DFT results

Sc2CoPd [P4/mmm, #123]; r²SCAN; net magnetic moment 0.00 μB/atom